formula & space group & system & theory & remark & result \\
\hline
Ag₂InSbO₆ & Pnma, no. 62 & - & r2SCAN+rVV10 & - & highest magnetic moment on any atom 0.21 μB; magnetization 0.00 T; magnitude of the spin polarisation P at the Fermi energy 0.00 % \\
Sn₂SiO₄ & P1̄, no. 2 & - & r2SCAN+rVV10 & - & heat of formation -2.11 eV/atom \\
Ni2Si & Pnma & (101) surface, no spin & DFT-r2SCAN & - & surface energy γ 2.04 J/m² \\
Ni₃Fe₃O₈ & R3̄m, no. 166 & - & DFT-r2SCAN & - & ρ_calc 5.58 g/cc; energy relative to competing phases 2 meV per atom; cohesive energy per atom 5.09 eV/atom; N(E_F) 0.30 per eV per atom \\
Y₂Fe₃Ir & P6₃/mmc, no. 194 & - & DFT-r2SCAN & - & highest magnetic moment on any atom 2.83 μB; magnetization 0.77 T; magnitude of the spin polarisation P at the Fermi energy 24 %; energy advantage of parallel spin alignment over the best alternative arrangement 52.1 meV per magnetic atom \\
NaInGe & P4/nmm, no. 129 & - & DFT-r2SCAN & - & cell volume per atom 25.1 Å3/atom \\
GdLuY2RuBr5 & P1 & - & DFT-HSE06 & - & theoretical band gap E_g 0.00 eV \\
MgNiO₃ & R3̄, no. 148 & - & DFT-r2SCAN & - & heat of formation -1.74 eV/atom \\
Sb₄Te₂S(101̄4) surface & R3̄m, no. 166 & - & r2SCAN+rVV10 & perhaps lowered by a distortion & surface energy γ 0.49 J/m² \\
TiIr₂O₆ & Cmmm, no. 65 & - & DFT-r2SCAN & - & theoretical band gap E_g 0.00 eV \\
Gd₂RuO₅ & Pnma, no. 62 & - & DFT-HSE06 & - & theoretical band gap E_g 2.06 eV \\
Ta₂Ni₈Cu₂Zn₅Al₃ & P4/mmm, no. 123 & - & DFT-r2SCAN & - & heat of formation -0.34 eV/atom \\